Computed values

RbICl6 (space group R-3m) was studied in SCAN (remark: doubtful), where its conduction-band effective mass equals 0.62 m_e. Cs5AgO2Te (space group P4/mmm) was studied in r²SCAN, where its conduction-band effective mass equals 0.58 m_e. Within SCAN, Li12Ta3BiO16 (space group R3m) is found to have a conduction-band effective mass of 1.93 m_e. Within MGGAC, Ca9Te2SeC9 (space group P-62m) (remark: doubtful) is found to have a conduction-band effective mass of 1.18 m_e. Within mBJ, Sn2BiSbS5 (space group Cm) (remark: doubtful: the gap is so narrow that the bands may be inverted) is found to have a conduction-band effective mass of 0.24 m_e. Within PBEsol, RbLi2BiCl6 (space group R-3) is found to have a conduction-band effective mass of 0.96 m_e. Within LAK, ScGaAl2N4 (space group Pm) is found to have a conduction-band effective mass of 0.31 m_e. Within MGGAC, Cs2KRbTe6 (space group Cm) is found to have a conduction-band effective mass of 0.44 m_e. Within rVV10, a sheet of ZrPtSSe3 (space group Pm) (2 layers) (remark: doubtful) is found to have a conduction-band effective mass of 0.48 m_e. Within LDA, Sr3Nb2O8 (space group R-3m) is found to have a conduction-band effective mass of 0.43 m_e. Mg3Sn5O8 (space group P4mm) was studied in LDA, where its conduction-band effective mass equals 0.55 m_e. Sb2OS2 (space group Cmc21) was studied in TASK, where its conduction-band effective mass equals 0.30 m_e. Within HSE06, Cd3ZnSTe2Se (space group Pm) is found to have a conduction-band effective mass of 0.12 m_e. Within HSEsol, an atomically thin sheet of Al3B5N5P3 (space group Cm) (1 layer thick) is found to have a conduction-band effective mass of 0.60 m_e. Tl2TeCl4Br2 (space group I4/m) was studied in r²SCAN, where its conduction-band effective mass equals 0.78 m_e. CrPS3Te (space group C2/m) was studied in HISS, where its conduction-band effective mass equals 0.54 m_e. Ga2Te2Se (space group Cc) was studied in r²SCAN, where its conduction-band effective mass equals 0.30 m_e. Within PBEsol, Ca4O3F2 (space group C2/m) is found to have a conduction-band effective mass of 0.52 m_e. Within r²SCAN+D4, Al5P4As (space group Cm) (remark: doubtful) is found to have a conduction-band effective mass of 0.32 m_e. LiSr4Bi3O12 (space group Im-3m) was studied in r²SCAN, where its conduction-band effective mass equals 0.33 m_e. Within r²SCAN+D3(BJ), BaMo2F8 (space group Immm) (remark: not the ground state) is found to have a conduction-band effective mass of 0.82 m_e. Within PBEsol, Sr2CaP4 (space group Fdd2) (remark: doubtful) is found to have a conduction-band effective mass of 0.40 m_e. Within HLE16, CuBSe2 (space group Pna2_1) is found to have a conduction-band effective mass of 0.73 m_e. LiAg3Lu4Te8 (space group P-3m1) was studied in r²SCAN, where its conduction-band effective mass equals 0.50 m_e. An atomically thin sheet of In8Te2Se3S3 (space group Cm) (2-layer) was studied in HSE06+D3(BJ), where its conduction-band effective mass equals 0.19 m_e. LaLu3Al4O12 (space group Im-3m) was studied in AM05, where its conduction-band effective mass equals 0.47 m_e. A sheet of UB2O6 (space group C2/c) (1 layer) was studied in HSE12s (remark: doubtful), where its conduction-band effective mass equals 7.06 m_e. CdS (space group Cm) was studied in r²SCAN, where its conduction-band effective mass equals 0.15 m_e. In the lab, CdS (P63mc) shows an electron mass of 0.2 m_e (at Γ). Within HISS, CoAlCl6 (space group C2) (remark: doubtful) is found to have a conduction-band effective mass of 3.94 m_e. Sr4Ga2SiGeN2 (space group Pm) was studied in r²SCAN (remark: doubtful: the gap is so narrow that the bands may be inverted), where its conduction-band effective mass equals 1.04 m_e. Cs2SiH2F4 (space group C2/m) was studied in HSE06, where its conduction-band effective mass equals 0.75 m_e. CdInGaGeN4 (space group I-4) was studied in HSE06, where its conduction-band effective mass equals 0.15 m_e.